First-principles data

Calculations on PtCo₃Al (Imm2) (fixed PtCu₃Al cell) with optPBE-vdW yield a density of states within about 0.2 eV of the Fermi energy of 0.984 states/eV per atom, a spin polarization near E_F of -62.99 % and a maximum atom-resolved spin moment of 1.757 μB.